Crystal	Space group	Case	Functional	Remark	Result
Bi$_{2}$Te$_{2}$Se	-	2D sheet, -0.8% in-plane biaxial strain	GGA-PBEsol	-	mean nearest-neighbour distance 3.030 Å; vertical height h between the lowest and highest atoms 7.269 Å; shortest Se–X distance (X in the first shell) 3.066 Å; maximum distance from Se to its first-shell neighbors 3.066 Å
TiCrC$_{2}$	R-3m	(0001) plane strained biaxially by +1.6%, remaining dimensions unchanged	GGA-PBEsol	-	mean nearest-neighbour distance 2.079 Å; shortest Ti–X distance (X in the first shell) 2.136 Å; maximum distance from Ti to its first-shell neighbors 2.136 Å
GeSn$_{3}$O$_{8}$	C2/m	constrained to the HfSn$_{3}$O$_{8}$ lattice	GGA-PBEsol	-	mean nearest-neighbour distance 2.014 Å; average of the 6 shortest interatomic distances from the Ge site 1.974 Å
TiSe$_{2}$ (titanium(IV) selenide)	-	2D sheet	GGA-PBE	-	mean nearest-neighbour distance 2.565 Å; vertical height h between the lowest and highest atoms 3.103 Å; lattice parameter along the a axis 3.538 Å; average of the 3 shortest interatomic distances from the Se site 2.565 Å
CPb3	P-4m2	+3% biaxial strain in the (001) plane, other dimensions held	GGA-PBEsol	-	mean nearest-neighbour distance 2.571 Å; shortest C–X distance (X in the first shell) 2.297 Å; maximum distance from C to its first-shell neighbors 2.297 Å
MnFePdNi$_{5}$	Immm	(010) plane strained biaxially by +2.4%, remaining dimensions unchanged	GGA-PBEsol	-	mean nearest-neighbour distance 2.530 Å; shortest Ni–X distance (X in the first shell) 2.530 Å; maximum distance from Ni to its first-shell neighbors 2.589 Å
cubic rubidium lead triiodide	-	constrained to the CsPbI$_{3}$ lattice	r2SCAN meta-GGA	-	mean nearest-neighbour distance 3.437 Å; average of the 12 shortest interatomic distances from the Rb site 4.489 Å
Sn3GeSi2N8	C2	+1.6% uniaxial strain along [010], other dimensions held	GGA-PBE	-	mean nearest-neighbour distance 1.829 Å; shortest Ge–X distance (X in the first shell) 1.917 Å; maximum distance from Ge to its first-shell neighbors 1.922 Å
TiSnTeSSe$_{2}$	-	2D sheet, +2% in-plane biaxial strain	GGA-PBE	-	mean nearest-neighbour distance 2.571 Å; vertical height h between the lowest and highest atoms 3.570 Å; shortest Ti–X distance (X in the first shell) 2.302 Å; maximum distance from Ti to its first-shell neighbors 2.998 Å
SnGeSb$_{4}$Te$_{8}$	-	2D sheet, +2% in-plane biaxial strain	GGA-PBEsol	-	mean nearest-neighbour distance 2.994 Å; vertical height h between the lowest and highest atoms 10.68 Å; shortest Ge–X distance (X in the first shell) 2.998 Å; maximum distance from Ge to its first-shell neighbors 2.999 Å
VSnS$_{3}$Se	P3m1	shear strain of +2.4% between the [11-20] and [1-100] directions	PBE+D3(BJ)	-	mean nearest-neighbour distance 2.478 Å; shortest Se–X distance (X in the first shell) 2.533 Å; maximum distance from Se to its first-shell neighbors 2.565 Å
Al$_{3}$As$_{2}$Sb	Cm	constrained to the Ga$_{3}$As$_{2}$Sb lattice	GGA-PBE	-	mean nearest-neighbour distance 2.520 Å; average of the 4 shortest interatomic distances from the Al site 2.561 Å
LaTaO4	P2/c	on the lattice of YTaO4	r2SCAN meta-GGA	-	mean nearest-neighbour distance 1.966 Å; average of the 8 shortest interatomic distances from the La site 2.397 Å
MnI$_{2}$ (manganese diiodide)	-	2D sheet	GGA-PBEsol	not the ground state	mean nearest-neighbour distance 2.866 Å; vertical height h between the lowest and highest atoms 3.282 Å; lattice parameter along the a axis 4.070 Å; average of the 6 shortest interatomic distances from the Mn site 2.866 Å
zinc-blende ZnSe	F-43m	+2% biaxial strain in the (001) plane, other dimensions held	GGA-PBEsol	-	mean nearest-neighbour distance 2.474 Å; shortest Zn–X distance (X in the first shell) 2.474 Å; maximum distance from Zn to its first-shell neighbors 2.474 Å
AuGaGeSe$_{4}$	I-4	shear strain of +6.75% between the [001] and [100] directions	GGA-PBE	-	mean nearest-neighbour distance 2.450 Å; shortest Ga–X distance (X in the first shell) 2.451 Å; maximum distance from Ga to its first-shell neighbors 2.494 Å
PbGeSSe	Pmn2$_{1}$	constrained to the SnGeSSe lattice	rev-vdW-DF2	-	mean nearest-neighbour distance 2.659 Å; average of the 3 shortest interatomic distances from the Pb site 2.796 Å
LiI (lithium iodide)	P6$_{3}$mc	(0001) plane strained biaxially by +2.4%, remaining dimensions unchanged	GGA-PBE	-	mean nearest-neighbour distance 2.825 Å; shortest I–X distance (X in the first shell) 2.825 Å; maximum distance from I to its first-shell neighbors 2.838 Å
Ba$_{2}$TaSnO$_{6}$	P4/mmm	(100) plane strained biaxially by +2.4%, remaining dimensions unchanged	GGA-PBEsol	-	mean nearest-neighbour distance 2.231 Å; shortest Ba–X distance (X in the first shell) 2.970 Å; maximum distance from Ba to its first-shell neighbors 3.052 Å
Bi2S3	-	sheet, on the lattice of Bi2Se3	r2SCAN meta-GGA	-	mean nearest-neighbour distance 2.637 Å; vertical height h between the lowest and highest atoms 5.487 Å; average distance from the S site to its first coordination shell 2.717 Å
VReS2Se2	-	sheet, on the lattice of MoReS2Se2	GGA-PBEsol	-	mean nearest-neighbour distance 2.383 Å; vertical height h between the lowest and highest atoms 3.146 Å; average of the 6 shortest interatomic distances from the V site 2.398 Å
CdGeSi2O7	No. 5	using the CdSnSi2O7 cell parameters	GGA-PBEsol	-	mean nearest-neighbour distance 1.746 Å; average of the 6 shortest interatomic distances from the Ge site 1.978 Å
Cd$_{4}$SbB$_{3}$O$_{10}$	Cm	(010) plane strained biaxially by -3%, remaining dimensions unchanged	GGA-PBE	-	mean nearest-neighbour distance 1.645 Å; shortest O–X distance (X in the first shell) 1.375 Å; maximum distance from O to its first-shell neighbors 2.018 Å
CdSnO$_{2}$	P4/nmm	constrained to the MgSnO$_{2}$ lattice	r2SCAN+D3(BJ)	-	mean nearest-neighbour distance 2.197 Å; average of the 4 shortest interatomic distances from the Cd site 2.189 Å
Pb$_{2}$ZrGeO$_{6}$	Amm2	constrained to the Pb$_{2}$ZrSnO$_{6}$ lattice	GGA-PBEsol	-	mean nearest-neighbour distance 2.001 Å; average of the 6 shortest interatomic distances from the Ge site 2.041 Å
Ti2TaNbB8	Pmmm	+3% biaxial strain in the (100) plane, other dimensions held	GGA-PBEsol	-	mean nearest-neighbour distance 1.998 Å; shortest Nb–X distance (X in the first shell) 2.465 Å; maximum distance from Nb to its first-shell neighbors 2.496 Å
CaGa	Cmcm	on the lattice of CaSi	GGA-PBE	-	mean nearest-neighbour distance 2.781 Å; average of the 2 shortest interatomic distances from the Ga site 2.499 Å
Ga2PAs	P-4m2	+1.5% shear strain between [110] and [001]	GGA-PBE	-	mean nearest-neighbour distance 2.422 Å; shortest As–X distance (X in the first shell) 2.460 Å; maximum distance from As to its first-shell neighbors 2.474 Å
GeSSe	-	2D sheet	r2SCAN meta-GGA	-	mean nearest-neighbour distance 2.444 Å; vertical height h between the lowest and highest atoms 3.016 Å; lattice parameter along the a axis 3.518 Å; b-axis lattice constant 6.068 Å; average of the 6 shortest interatomic distances from the Ge site 2.483 Å
CoCl2	P-3m1	on the lattice of CoBr2	rVV10	-	mean nearest-neighbour distance 2.517 Å; average of the 3 shortest interatomic distances from the Cl site 2.517 Å
IrNiGeSi	Pmn2$_{1}$	shear strain of +3% between the [010] and [001] directions	GGA-PBEsol	-	mean nearest-neighbour distance 2.382 Å; shortest Ge–X distance (X in the first shell) 2.381 Å; maximum distance from Ge to its first-shell neighbors 2.825 Å
SiGe	Cm	+3% [100] uniaxial strain, lateral dimensions fixed	DFT-LDA	-	mean nearest-neighbour distance 2.386 Å; shortest Si–X distance (X in the first shell) 2.343 Å; maximum distance from Si to its first-shell neighbors 2.444 Å